Computed values

cubic Mg3P2 (110) grown on tetragonal InGaAs2 (112) [zincblende (110)] was studied in r2SCAN+rVV10, where its work of separation equals 1.53 J/m2, its d_min (film–substrate) equals 2.37 Å and its interface dipole equals -0.662 eV.

Within r2SCAN+rVV10, hexagonal MnTe (11-20) grown on cubic BeS (100) is found to have a work of separation of 1.12 J/m2, a d_min (film–substrate) of 2.51 Å and an interface dipole of -0.428 eV.

rhombohedral Ti2O3 (01-12) grown on tetragonal CaMoO4 (001) was studied in r2SCAN+rVV10 (remark: this method failed a lab check: work of separation), where its work of separation equals 1.99 J/m2.

zinc-blende BN (110) grown on cubic Na2S (110), lattice match 2 was studied in r2SCAN+rVV10, where its work of separation equals 0.499 J/m2, its d_min (film–substrate) equals 2.00 Å and its interface dipole equals 1.73 eV.

Within r2SCAN+rVV10, R-3m NaErS2(0001) on P4/nmm PbClF(001), fit 2 is found to have a work of separation of 0.240 J/m2, a d_min (film–substrate) of 2.69 Å and an interface dipole of -0.381 eV.

trigonal ZrS2 (0001) grown on half-Heusler DyNiSb (110) was studied in r2SCAN+rVV10, where its work of separation equals 1.16 J/m2, its d_min (film–substrate) equals 2.24 Å and its interface dipole equals 1.84 eV.

Within r2SCAN+rVV10, TiSe3 in bilayer form (remark: this method failed a lab check: work of separation) is found to have a work of separation of 0.350 J/m2.

3C-Ag (111) grown on hexagonal La (0001) was studied in r2SCAN+rVV10, where its work of separation equals 2.25 J/m2, its d_min (film–substrate) equals 2.99 Å and its ΔΦ (film relative to the substrate) equals 1.11 eV.